compound & case & method & remark & adsorption energy E_ads (negative = bound) [eV] & adsorption energy relative to that on the clean surface (positive = destabilized) [eV] \\
\hline
CH3 adsorbed on Al-terminated RuAl(100) precovered with 1.9 tmm per nm² & 1.07 nm² cell, tmm: trimethylenemethane & RPBE//rev-vdW-DF2 & the same calculation in rev-vdW-DF2 missed its lab check on clean surfaces & -1.98 & 0.05 \\